Crystal, Case, Theory, Remark, Result
"shorted SrIrO3(001)/PbZr0.5Ti0.5O3(001)/SrIrO3(001) MFM stack (tetragonal P4mm ferroelectric, SrO electrode termination)", "17 cation planes thick, ending in (Zr,Ti)O2, ordered alloy, cubic perovskite SrIrO3 strained to fit the film, abrupt single-domain model, at the interface that the polarization points away from", r²SCAN+rVV10, not checked against measurements, distance from the film's outermost cations to the electrode's first plane 2.12 Å; buckling of the electrode's first plane 0.31 Å; Bader charge of the nearer half of the electrode 2.30 e/nm²; mean Bader charge of the film's outermost O -1.33 e; greatest height of the film's O beyond its outermost cations 0.31 Å
elementary step CHCC* → CH* + C2* on NiAl(110) with mixed Al/Ni termination, -, rev-vdW-DF2, not checked against measurements, reaction energy (each species adsorbed separately) 0.08 eV